First-principles data

* the second intermediate in the aqueous oxidation of the Cd-Se bond of Cd(OH)(H2O)2-SeH (a cluster model of CdSe) by Br2, 3 further explicit waters, etchant at 1 mol/L, multistep oxidation; at this point: with the bond whole and no new group other than water on the metal after the oxidant has split: B3LYP-D4/C-PCM distance between the central Cd and the leaving Se 2.948 Å
* amorphous GaZnO_x (Ga/Zn = 1/5), O atom (bonded to 4 Zn; 2.99 Å from the defect) at an O vacancy with one H 2.1 Å away (charge -1; as H on metal; the missing O was bonded to 1 Ga and 2 Zn; the metals nearest to the vacant site are Ga at 1.4 Å, Zn at 1.7 Å, Zn at 1.7 Å, Zn at 2.9 Å and Ga at 3.2 Å): r2SCAN meta-GGA (remark: not checked against measurements; a learned potential made the glass; metals trap two of the electrons, and in HSE06 such forms are almost never as stable as charge +1; without the cell's charged background, about 0.2 eV higher per unit of positive charge; with the core hole its sign may differ) initial-state contribution to the O 1s binding energy shift from the average over O atoms in the defect-free film -0.13 eV, initial-state O 1s core-level shift (CLS) from the same atom's binding energy in the pristine structure -0.02 eV
* aluminum nitride (AlN), Tc(Al), total spin moment of 0 μB in the 0 charge state and 1 μB in the -1 charge state, with a metastable structure in the -1 charge state: DD-r2SCAN (remark: a lower electronic state was found; such barriers missed their lab check, and real ones can be far lower) electron capture barrier from Marcus theory (initial charge state 0) 0.37 eV
* 4H-silicon carbide, (Si(C)–Ti(Si)) defect complex, 4H polytype, charge +3, spin 1/2, on the quasi-cubic site of C and the quasi-cubic site of Si, about Cs symmetry, nucleus: Ti with 2 Si at 2.25 to 2.29 Å and 4 C at 2.33 to 2.63 Å, part of the defect and with the most spin: PBEsol on HSE06 geometries (remark: the ground state is unsure) net spin within the atom's Voronoi cell 0.522 electrons
* IGZO (InGaZnO4) (space group P2/m, No. 10), (Li(Zn)–Sn(Ga)) defect complex, Ga and Zn ordered in rows, charge +1, spin 1/2, about C1 symmetry, nucleus: O with 2 Ga at 1.97 to 1.98 Å and 1 Li at 2.14 Å, with the most spin: PBEsol on HSE06 geometries isotropic ¹⁷O hyperfine constant A_iso -20.3 MHz, electron–nuclear dipolar coupling constant T for ¹⁷O (A∥ = A_iso + 2T) -67.9 MHz, ¹⁷O quadrupole coupling constant -4.29 MHz, net spin within the atom's Voronoi cell 0.454 electrons
* bixbyite indium oxide (space group Ia-3, No. 206), (Mg(In)–N(O)) defect complex, charge +1, spin 1/2, on the In site with 6 O at a mean 2.19 Å, about C1 symmetry, nucleus: In with 5 O at 2.16 to 2.20 Å and 1 N at 2.27 Å, 2.27 Å from the atom with the most spin: PBEsol on HSE06 geometries NQCC of ¹¹⁵In 123 MHz, net spin within the atom's Voronoi cell 0.000 electrons
* single As atom adsorbed on a suspended 2H-WSe2 monolayer: HSE06 hybrid DFT (remark: the same atoms are lower as another defect; not checked against measurements) formation energy in the neutral charge state (μ_As from bulk As) 2.70 eV
* silicon (Si), (In(Si)–Ni(i)) defect complex, total spin moment of 1 μB in the 0 charge state and 0 μB in the -1 charge state, with a metastable structure in the -1 charge state: HISS offset ΔQ of the potential energy curve minima for charge states 0 and -1 1.37 amu^½ Å, largest single-atom relaxation between charge states 0 and -1 0.13 Å
* ferroelectric orthorhombic hafnium oxide, (Si(Hf)–Si(Hf)) defect complex, charge -1, spin 1/2, about C1 symmetry, nucleus: Si with 3 O at 1.65 to 1.69 Å, part of the defect and with the most spin: HSE06 hybrid DFT (remark: this charge is never the stable one; the electron may be partly the host's own; the isotropic part lacks core polarization) isotropic HFCC of ²⁹Si -1513 MHz, anisotropic HF interaction constant b for ²⁹Si (defined by A∥ = a + 2b) -60.3 MHz
* the transition state of the gas-phase ligand exchange TaH(CH3)2Cl2 + BH3 → TaH2(CH3)Cl2 + BH2CH3, singlet path, step 2 of 2: ωB97X-D3(BJ) B-C internuclear distance for the bond formed in going from reactants to products 1.66 Å, B–C Mayer BO (bond made in the reaction) 0.87
* rhodium silicide (RhSi) (space group Pnma, No. 62), Pt in solid solution, rich limits from the elemental reference phases or the onset of spontaneous vacancy formation, neglecting secondary compound phases: PBEsol on r2SCAN geometries (remark: the same calculation in r2SCAN missed its lab check) activation energy for Rh-vacancy-mediated diffusion at equilibrium under Rh-rich conditions, referenced to the most stable site 5.72 eV, activation energy for Rh-vacancy-mediated diffusion at equilibrium under Si-rich conditions, referenced to the most stable site 3.95 eV
* HfSiO4 (space group I41/amd), Si on Hf's site next to Ti on Hf's site, charge -1, spin 1/2, about Cs symmetry, nucleus: Ti with 7 O at 1.97 to 2.21 Å, part of the defect and with the most spin: DD-PBE0 on HSE06 geometries net spin within the atom's Voronoi cell 0.921 electrons
* Mg/Ta co-substituted GaN in the layered hexagonal phase, kept flat, with cation-site fractions of 4.17% and 2.08%, respectively, no applied stress, one SQS realization with cell contents Ga45Mg2TaN48: r2SCAN+rVV10 (remark: not checked against measurements) cell length a 3.317 Å, unit-cell parameter c 4.686 Å
* indium phosphide (InP), migration of the chromium interstitial, path: the lowest for long-range travel, charge +1: r2SCAN meta-GGA (remark: this method missed its lab check) minimum eigenvalue of ΔPij = Pij(saddle) − ⟨Pij(ground state)⟩, averaged over orientations, P being the elastic dipole tensor (positive for expansion) -0.9 eV, intermediate principal value of the saddle-point elastic dipole tensor relative to the orientation-averaged ground state (positive = expansive) -0.1 eV, largest eigenvalue of ΔPij = Pij(saddle) − ⟨Pij(ground state)⟩ averaged over orientations (positive for lattice expansion) 0.3 eV
* ZrC (space group Fm-3m), Li migration by the vacancy mechanism, on Zr's site, paired with a vacancy of Zr: optB86b-vdW on r2SCAN geometries (remark: not checked against measurements) solute–vacancy binding energy (positive = attractive) 2.92 eV
* amorphous GaZnO_x (Ga/Zn = 1/2), O atom (neighbours Zn at 1.85 Å (which has 4 O), Zn at 1.88 Å (4 O), Zn at 1.89 Å (4 O)), defect-free, melt-quenched sample 7, broadened by 1 eV, energy scale aligned to the experimental peak of ZnO: LAK with a full core hole on r2SCAN geometries (remark: not checked against measurements; a learned potential made the glass) X-ray absorption cross-section σ at O K-edge peak 1 of 4 0.77 Mb, peak absorption cross section at the oxygen K edge (2nd peak out of 4) 0.86 Mb, peak absorption cross section σ_peak at the oxygen K edge (3rd peak out of 4) 0.43 Mb, O K-edge NEXAFS peak height (absolute cross section, 4th of 4 peaks) 0.47 Mb